Calculated properties

GFN1-xTB (tight binding) predicts that In2Al2P3As (Fmm2) has a cell volume per atom of 23.7 Å³/atom.

MACE-MPA-0 (machine-learned potential) predicts that Sc2Rh4ZnGa (P4/mmm, tetragonal) has a ΔE_f of -0.89 eV/atom.